CoAl (Pm-3m) was studied in GGA-PBEsol (remark: not checked against measurements), where its bulk ballistic conductance per unit area along [11̄0] at 300 K equals 0.436 ×10¹⁵ S/m². Within CCSD(T)//ωB97X-D3(BJ), the gas-phase dissociative electron attachment e⁻ + MgCl(OMe) → MgCl⁻ + OCH3 (remark: not checked against measurements) is found to have a thermodynamic energy threshold E_thr at 0 K of 2.57 eV. Within rev-vdW-DF2, MoN(PF3)3 adsorbed on Mo/N-terminated β-Mo2N(001) (remark: the program warned about an electronic state) is found to have a d(Mo_ads–N_surf), shortest of 2.21 Å, a shortest Mo(adsorbate)–Mo(surface) bond length of 2.66 Å, a d(F_ads–Mo_surf), shortest of 2.27 Å, a d(N_ads–Mo_surf), shortest of 2.02 Å, a longest Mo-P bond length in the adsorbate of 2.32 Å and a longest F-P bond length in the adsorbate of 1.73 Å. Within transition-state theory on r²SCAN+rVV10, the reaction [C4H10O3P]H* + Hf(OtBu)4 → [C4H10O3P]Hf(OtBu)3* + tBuOH (Hf(OtBu)4 = tetrakis(tert-butoxo)hafnium) at a full inhibitor layer of butylphosphonic acid (bound by BuPO3H2 → PC4H10O3* + ½ H2; 5.7 per nm²) on bare Ru(0001) slab (1.57 nm² surface unit cell, gas-phase pressure of 10 Pa) (remark: not checked against measurements; from a constrained structure, not a true saddle; its electronic state is in doubt; the final products' energy is unknown; the reference layer relaxed to a lower form; with estimated vibrations) is found to have a log10 of net reaction events per site per second at 150 °C, disregarding competing reactions of -53.9, a log10 of net reaction events per site per second at 250 °C, disregarding competing reactions of -44.6 and a log10 of net reaction events per site per second at 350 °C, disregarding competing reactions of -38.3. (Mg, Si)-codoped w-GaN with Mg on 25% and Si on 25% of cation sites (zero external stress, random alloy modelled by one Ga₂₄Mg₁₂Si₁₂N₄₈ SQS, no domain walls) was studied in LDA (remark: not checked against measurements), where its e33 piezoelectric coefficient equals 1.15 C/m2, its e31 piezoelectric coefficient equals -0.49 C/m2, its e15 piezoelectric coefficient equals -0.31 C/m2 and its e31,eff of a substrate-clamped thin film equals -0.83 C/m2. Interstitial Cr diffusion in CuAu-I ordered As₂GaIn (an ordered alloy, path: the lowest for long-range travel within one plane, charge +1) was studied in r²SCAN (remark: a rival form or path lies close; not checked against measurements), where its lowest principal component of the activation elastic dipole tensor, transition state minus the orientation average of the ground state (positive if the crystal expands) equals 0.6 eV, its intermediate principal value of the saddle-point elastic dipole tensor relative to the orientation-averaged ground state (positive = expansive) equals 1.5 eV and its max. principal value of the migration dipole tensor, transition state minus orientational average of the ground state (> 0 for expansion) equals 4.0 eV. Within PBEsol ΔSCF on r²SCAN+rVV10 geometries, a surface Si atom (bonded to O and 2 Si, and to F of the adsorbate; 1.5 Å below the adsorbate-free surface's top heavy atom) beside reacted XeF2 (split into Xe (with no bond to the surface) and 2 × F (on Si)) on OH/H-terminated Si(100)-(2×1) (one of each per dimer, all OH on the same side of the dimer row) (adsorption density 0.85 nm⁻²) (remark: its lab check passed, but had no case like this; other products may be lower) is found to have a Si 2p3/2 core ionization energy (relative to the vacuum level of the surface with no adsorbate, calibrated using one experimental peak) of 105.57 eV and an E_B(Si 2p3/2) − E_B(substrate Si 2p3/2) of 1.86 eV. Within harmonic transition-state theory on rev-vdW-DF2, the CH(a) + O(a) → OH(a) + C(a) step at the molybdenum (111) surface (remark: this method missed its lab check on barriers) is found to have a log10 of the site-normalized forward rate constant in s⁻¹ at unit coverages, 200 °C of 4.6, a log10 of the site-normalized forward rate constant in s⁻¹ at unit coverages, 300 °C of 6.1, a log10 of the site-normalized forward rate constant in s⁻¹ at unit coverages, 400 °C of 7.1 and a log10 k_b (s⁻¹ per site, unit coverages) at 300 °C of 11.7. Within RPBE + dilute-defect thermodynamics with r²SCAN vibrations, Ni_{Al} in Al₃Ni (No. 62) (one of 4 equivalent .m. sites per conventional cell) (remark: not checked against measurements) is found to have a log₁₀ of the thermal-equilibrium defect concentration per lattice site at 400 °C at exact stoichiometry of -9.4, a log10 of the equilibrium defect concentration per lattice site at 400 °C with 0.2 at.% excess Al of -14.8 and a log10 of the equilibrium defect concentration per lattice site at 400 °C with 0.2 at.% excess Ni of -5.4. Within r²SCAN, Cl substituting for Si at the Σ3 (112)[1-10] symmetric tilt grain boundary in fluorite CoSi2 (solute coverage of 2.89 nm⁻²) (remark: the solute changed the boundary's structure) is found to have a closest Cl-Co approach of 2.18 Å, a closest Cl-Si approach of 2.77 Å, a Cl solute Bader net charge of -0.56 e and a dilation normal to the GB plane relative to the clean GB of 0.06 Å. Within LC-ωPBE-D3(BJ)/SMD//B3LYP-D4, Ge–N bond cleavage in Ge(OH)₃-NH₂ (a cluster model of an oxidized germanium nitride surface) by HF₂⁻ in aqueous solution (1 M etchant, 3 more waters treated explicitly, associative channel, distinct from the lowest-lying path found) (remark: this method missed its lab check) is found to have a ΔG‡ at 25 °C (maximum rise in G from the reactants or any prior minimum) of 35.3 kJ mol⁻¹. the gas-phase dissociation Rh(hfac)(cod) → Rh(hfac) + cod (cod: 1,5-cyclooctadiene, hfac: hexafluoroacetylacetonato) was studied in B2GP-PLYP-D3(BJ)//ωB97X-D3(BJ) (remark: not checked against measurements; a ground state's spin is unsure), where its bond dissociation energy (BDE) at 0 K equals 4.22 eV. Within r²SCAN, V_O in a-In-Ga-Zn-O (In:Ga:Zn = 2:3:1) (sample #6, 174 atoms) (remark: a learned potential made the glass; not checked against measurements; the RPA puts such levels lower in energy) is found to have an E_C − ε(+2/0) with each charge state at its lowest-energy site of -0.42 eV. Within GGA-PBEsol, Ca,O-codoped wurtzite Al₀.₆₇Sc₀.₃₃N with 4.17% of the cation sites occupied by Ca and 4.17% of the anion sites by O (zero stress, one Al₃₀Sc₁₆Ca₂N₄₆O₂ special quasirandom structure (SQS)) (remark: the same calculation in r2SCAN+rVV10 missed its lab check) is found to have an ε_∞,⊥ of 5.41 and an ion-clamped dielectric constant parallel to c of 5.71. Within HSE06 on r²SCAN geometries, a Zn atom (bonded to 3 O; to 4 O without the defect; 2.00 Å from the defect) at an O vacancy (charge 0; the missing O was bonded to 1 In and 3 Zn; nearest metals In at 1.2 Å, Zn at 2.0 Å, Zn at 2.4 Å, Zn at 2.8 Å and Zn at 3.3 Å) in amorphous 3:1:1 indium-gallium-zinc oxide (remark: such values missed their lab check; a learned potential made the glass) is found to have a ⁶⁷Zn quadrupolar coupling constant C_Q of 20.7 MHz. Pt on Cu's site in CuAl2 (I4/mcm) was studied in optB86b-vdW on r²SCAN geometries (remark: not checked against measurements), where its solution energy of Pt relative to bulk Pt and bulk Cu equals -1.68 eV.